Compound	System	Theory	Remark	Energy relative to AbBcA BcCaB stacking [meV per unit cell]	Vertical distance between the nearest atomic planes of adjacent layers [angstrom]	Potential step ΔV (upper minus lower vacuum) [mV]
bilayer of α-In2Se3 (fourfold side down) in AbBcA AbBcA stacking	sites lettered from the bottom, anions in capitals	LDA	not checked against measurements; rough, as the gap is nearly or fully closed; a layer's own planes slip at some shifts, so it may keep its form only by symmetry	101.08	3.729	-1979.2